DFT results

Calculations on the reaction [C4H9O3P]H* + HfCl4 → [C4H9O3P]HfCl3* + HCl at a full inhibitor layer of butylphosphonic acid (bound by BuPO3H2 → PC4H10O3* + ½ H2; 5.9 per nm²) on clean (110) facet of Mo (1.54 nm² cell, gas at 10 Pa) with transition-state theory on rev-vdW-DF2//r²SCAN+rVV10 (remark: not checked against measurements; from a constrained structure, not a true saddle; with estimated vibrations) yield a log10 of the rate constant of the reaction from the adsorbed state in s⁻¹ (250 °C) of -32.0.

With transition-state theory on rev-vdW-DF2//r²SCAN+rVV10, we obtain for the reaction O-[C4H12NSi]* + Hf(MeCp)2Me2 → O-Hf(MeCp)2Me* + [C4H12NSi]Me (Hf(MeCp)2Me2 = dimethylbis(methylcyclopentadienyl)hafnium) at a full inhibitor layer of bis(dimethylamino)dimethylsilane (bound by SiMe2(NMe2)2 + H* → SiC4H12N* + C2H7N; 2.1 per nm²), less one molecule per cell, on a-SiO2 with a surface OH coverage of 4.1 per nm² (1.45 nm² cell, gas at 10 Pa) (remark: not checked against measurements; a higher saddle may lie on the way; from a constrained structure, not a true saddle; one patch of a glass that a learned potential made; the reference layer relaxed to a lower form; the slab has a lower form; the true top may be higher; with estimated vibrations) a log10 of the rate constant of the reaction from the adsorbed state in s⁻¹ (250 °C) of -15.3.

With transition-state theory on HSE06-D3(BJ)//r²SCAN+rVV10, we obtain for the reaction O-[C5H13O2Si]* + HfCp(NMe2)3 → O-Hf(C5H5)(NMe2)2* + [C5H13O2Si]NMe2* (HfCp(NMe2)3 = (cyclopentadienyl)tris(dimethylamido)hafnium) at a full inhibitor layer of trimethoxy(propyl)silane (bound by Si(nPr)(OMe)3 + H* → SiC5H13O2* + CH4O; 2.5 per nm²), less one molecule per cell, on a-HfO2 with a surface OH coverage of 6.7 per nm² (1.19 nm² cell, gas at 10 Pa) (remark: not checked against measurements; a higher saddle may lie on the way; an unconfirmed saddle; one patch of a glass that a learned potential made; with estimated vibrations) a log10 of the rate constant of the reaction from the adsorbed state in s⁻¹ (250 °C) of -10.4.

Calculations on the reaction MoOF4 → MoOF3* + F* at a full inhibitor layer of acetic acid (bound by AcOH + NH2* → C2H3O2* + NH3; 4.3 per nm²), less one molecule per cell, on amorphous Si3N4 with 4.3 NH2 and 4.3 NH per nm² (1.16 nm² cell, gas at 10 Pa) with transition-state theory on optB88-vdW//r²SCAN+rVV10 (remark: not checked against measurements; from a constrained structure, not a true saddle; its edge-sharing tetrahedra may be unusually reactive; one patch of a glass that a learned potential made; the slab has a lower form; the true top may be higher; with estimated vibrations) yield a log10 of the rate constant of the reaction from the adsorbed state in s⁻¹ (400 °C) of 4.7.